{"compound": "SiI2CH3* → CH3* + SiI2* on the Mo/Si-terminated tetragonal MoSi2(110) surface", "method": "rev-vdW-DF2", "remark": "this method missed its lab check", "activation barrier relative to the adsorbed reactant [eV]": 2.02}
{"compound": "the reaction Al(C2H5)2(Cp)* → Al(C2H5)(Cp)* + C2H5* on Al-terminated RuAl(100)", "method": "optB88-vdW//rev-vdW-DF2", "remark": "the same calculation in rev-vdW-DF2 missed its lab check; an adsorbate's ring lies on the surface, and has nearly left its metal", "activation barrier relative to the adsorbed reactant [eV]": 0.83}
{"compound": "the reaction Co(CO)3(NO)* → Co(CO)2(NO)* + CO* on Co/Si-terminated CoSi(100) precovered with 20.5 Co per nm²", "system": "1.17 nm² cell", "method": "RPBE//rev-vdW-DF2", "remark": "an adsorbed state may be short-lived; it may split as it lands", "activation barrier relative to the adsorbed reactant [eV]": 0.03}
{"compound": "cyclo[CCH2CH2CCHCH2CHCH]* → cyclo[CCCH2CH2CCHCH2CH]* + H* on Ir(100)", "method": "optB88-vdW//rev-vdW-DF2", "remark": "the same calculation in rev-vdW-DF2 missed its lab check", "activation barrier relative to the adsorbed reactant [eV]": 0.16}
{"compound": "the reaction HCOOH* → HCOO* + H* on Ru(0001) precovered with 2.9 tmm per nm²", "system": "1.02 nm² cell, tmm: trimethylenemethane", "method": "r2SCAN+rVV10//rev-vdW-DF2", "remark": "the same calculation in rev-vdW-DF2 missed its lab check on clean surfaces' barriers; the barrier may be too high, as the path starts above the reactants' lowest state", "activation barrier relative to the adsorbed reactant [eV]": 0.56, "E_a,rev (from separately adsorbed products) [eV]": 1.55, "difference in gas-referenced transition-state energy between the covered and clean surfaces (covered − clean) [eV]": 0.39}
{"compound": "surface reaction Si3H8* → SiH3SiHSiH3* + H* on NiSi (111), Ni/Si-terminated, carrying 1.9 Cp per nm² beforehand", "system": "surface cell area 1.54 nm²", "method": "RPBE//rev-vdW-DF2", "remark": "the saddle has no imaginary mode on a rigid slab; getting through the layer probably has a higher barrier; the reactant is unbound in this method, so this means little", "activation barrier relative to the adsorbed reactant [eV]": 0.23}
{"compound": "reaction Co(tmeda)Cl2* → CoCl2* + tmeda* on Si-terminated CoSi2(111) precovered with 5.4 CH3 per nm²", "system": "1.49 nm² cell, tmeda: tetramethylethylenediamine", "method": "rev-vdW-DF2", "remark": "this method missed its lab check on clean surfaces' barriers; the surface itself rearranges; DFT didn't follow the whole path", "activation barrier relative to the adsorbed reactant [eV]": 1.08, "difference in gas-referenced transition-state energy between the covered and clean surfaces (covered − clean) [eV]": 0.68}
{"compound": "(CH3)3CNH2* → (CH3)3CNH* + H* on Mo(110) precovered with 10.7 F/nm²", "system": "surface cell area 1.12 nm²", "method": "r2SCAN+rVV10//rev-vdW-DF2", "remark": "the same calculation in rev-vdW-DF2 missed its lab check on clean surfaces' barriers; the layer rearranges into a higher form than its reference, and a lower one may exist; the layer has a lower arrangement that the search missed", "activation barrier relative to the adsorbed reactant [eV]": 1.01}
{"compound": "the reaction Rh(EtCp)(chd)* → Rh(cyclo[CH2CHCHCHCHCH])(EtCp)* + H* on Rh(111) precovered with 7.6 CO per nm²", "system": "1.57 nm² cell, chd: 1,3-cyclohexadiene", "method": "rev-vdW-DF2", "remark": "this method missed its lab check on clean surfaces' barriers", "activation barrier relative to the adsorbed reactant [eV]": 0.72, "difference in gas-referenced transition-state energy between the covered and clean surfaces (covered − clean) [eV]": -0.66}
{"compound": "reaction Cu(hfac)(vtms)* → Cu(vtms)* + hfac* on Al-terminated θ-CuAl2(001) precovered with 13.7 H per nm²", "system": "1.83 nm² cell, hfac: hexafluoroacetylacetonate, vtms: vinyltrimethylsilane, SiC5H12", "method": "r2SCAN+rVV10//rev-vdW-DF2", "remark": "the same calculation in rev-vdW-DF2 missed its lab check on clean surfaces' barriers; the surface itself rearranges; the layer rearranges into a higher form than its reference, and a lower one may exist; it may split as it lands; may include a further rebuilding of the surface", "activation barrier relative to the adsorbed reactant [eV]": 0.09}
{"compound": "Si3H8(a) → SiH3SiH2(a) + SiH3(a) on Si-terminated Mo3Si(110) with 3.7 adsorbed N(CH3)2 per nm²", "system": "surface cell area 1.35 nm²", "method": "optB88-vdW//rev-vdW-DF2", "remark": "the same calculation in rev-vdW-DF2 missed its lab check on clean surfaces' barriers; the layer rearranges into a higher form than its reference, and a lower one may exist; an adsorbate has partly split; the search may have missed a lower arrangement of the layer", "activation barrier relative to the adsorbed reactant [eV]": 0.26, "E_a,rev (from separately adsorbed products) [eV]": 0.90}
{"compound": "the reaction Si3H8* → SiH3SiH2SiH2* + H* on Ni-terminated δ-Ni2Si(100) (axes b < a < c) precovered with 2.9 PF3 per nm²", "system": "1.05 nm² cell", "method": "rev-vdW-DF2", "remark": "this method missed its lab check on clean surfaces' barriers; the layer rearranges into a higher form than its reference, and a lower one may exist; an adsorbate has partly split; it may split as it lands", "activation barrier relative to the adsorbed reactant [eV]": 0.05}